Computed values

Au in Fm-3m, freestanding (100) thin film (t = 1.24 nm), 6 ML, T = 300 K, I ∥ [001] by RPBE on rescaled r2SCAN geometries (remark: not checked against measurements) → ballistic electrical conductance per unit width with a rigid -0.2 eV shift of the Fermi level 12.6 G₀/nm, ballistic electrical conductance per unit width with a rigid -0.1 eV shift of the Fermi level 12.6 G₀/nm, ballistic electrical conductance per unit width with a rigid +0.1 eV shift of the Fermi level 12.9 G₀/nm, ballistic electrical conductance per unit width with a rigid +0.2 eV shift of the Fermi level 13.1 G₀/nm